{"compound": "calcium lutetium oxide CaLu₂O₄", "space_group": "Fd3̄m", "system": "for T = 300 K", "method": "r2SCAN meta-GGA", "cubic forces at classical thermal displacements percent of harmonic": 16, "four phonon percent of heat carrying phonons scattering": 3, "tunnelling percent of conductivity": 3}
{"compound": "MgGe(PO4)2", "space_group": "C2/m", "system": "at 300 K", "method": "r2SCAN meta-GGA", "lattice thermal conductivity [W/(m K)]": 9.9, "isotopically pure lattice thermal conductivity [W/(m K)]": 10, "lattice thermal conductivity in 100 nm grains [W/(m K)]": 6.8, "lattice thermal diffusivity [mm²/s]": 4.0, "isochoric heat capacity [MJ/(m³ K)]": 2.50, "heat capacity weighted anharmonic linewidth percent of frequency": 1.6}
{"compound": "lanthanum cobalt gallium oxide La₂CoGaO₆", "space_group": "R3̄", "method": "r²SCAN+U", "rms displacement along one axis at 298 K (La) [Å]": 0.070, "rms displacement along one axis at 298 K (Co) [Å]": 0.053, "rms displacement along one axis at 298 K (Ga) [Å]": 0.059, "rms displacement along one axis at 298 K (O) [Å]": 0.087}
{"compound": "CuCdGaS3", "space_group": "Cm", "system": "at 600 K", "method": "r2SCAN meta-GGA", "lattice thermal conductivity [W/(m K)]": 2.7, "isotopically pure lattice thermal conductivity [W/(m K)]": 2.7, "lattice thermal conductivity in 100 nm grains [W/(m K)]": 1.7, "lattice thermal diffusivity [mm²/s]": 1.4, "isochoric heat capacity [MJ/(m³ K)]": 1.96, "heat capacity weighted anharmonic linewidth percent of frequency": 5.7}
{"compound": "Cl₄NRe", "space_group": "I4", "system": "conduction electrons", "method": "HSE06 + spin-orbit coupling", "Seebeck coefficient at 900 K (doping 1e+18 per cm³) [μV/K]": -736, "Seebeck coefficient at 900 K (doping 1e+19 per cm³) [μV/K]": -538, "Seebeck coefficient at 900 K (doping 1e+20 per cm³) [μV/K]": -341, "Seebeck coefficient at 900 K (doping 1e+21 per cm³) [μV/K]": -149}
{"compound": "potassium sodium zinc oxide KNaZnO₂", "space_group": "C2/c", "system": "for T = 300 K", "method": "r2SCAN meta-GGA", "lattice thermal conductivity within one 100 nm grain (a) [W/(m K)]": 1.7, "lattice thermal conductivity within one 100 nm grain (b) [W/(m K)]": 0.96, "lattice thermal conductivity within one 100 nm grain (c) [W/(m K)]": 2.1}
{"compound": "CsH5P2O6", "space_group": "C2/c", "system": "electrons", "method": "r²SCAN + spin-orbit coupling", "Seebeck coefficient at 900 K (doping 1e+18 per cm³) [μV/K]": -719, "Seebeck coefficient at 900 K (doping 1e+19 per cm³) [μV/K]": -520, "Seebeck coefficient at 900 K (doping 1e+20 per cm³) [μV/K]": -323, "Seebeck coefficient at 900 K (doping 1e+21 per cm³) [μV/K]": -133}
{"compound": "AsLaTe", "space_group": "Pnma", "method": "r²SCAN+rVV10", "energy above hull [meV/atom]": 0.0, "cohesive energy [eV/atom]": 4.79, "density [g/cm³]": 6.64, "formation energy with spin-orbit coupling [eV/atom]": -1.520}